First-principles data

formula	space group	theory	remark	net spin moment [μB per atom]
CuSc₂Se₄ (copper scandium selenide)	Fd3̄m, #227	r2SCAN+rVV10	-	0.00
intermetallic Y₄Mg₅Al₃	P6̄m2, #187	DFT-r2SCAN	-	0.00
ZnBe₄O₅ (zinc beryllium oxide)	P2₁, #4	DFT-r2SCAN	-	0.00
Li₁₅Lu₁₆AuO₃₂ (lithium lutetium gold oxide)	P1, #1	DFT-HSE06	-	0.00
GdOs₄GeSi	Cmmm, #65	DFT-r2SCAN	-	0.01
intermetallic Pt₇Ga₃	Pmc2₁, #26	DFT-PBE	-	0.00
Ba₃Re₂O₉ (barium rhenium oxide)	R3̄m, #166	DFT-r2SCAN	the magnetic order is undecided	0.14
LuBrF₂	Cmcm, #63	HSE06+D3	-	0.00
Sr₂SbTe	C2/m, #12	DFT-r2SCAN	-	0.00
Cr₄B₁₁ (chromium boride)	R3m, #160	DFT-PBE	-	0.00
hollandite TiO2	I4/m	r2SCAN+U	-	0.00
KBaMg3P3	P4/nmm	LAK	-	0.00